- FeRbF6 [No. 148]: r2SCAN+U net moment 0.0 μB per atom
- KAgSe [P4/nmm]: rev-vdW-DF2 net moment 0.0 μB per atom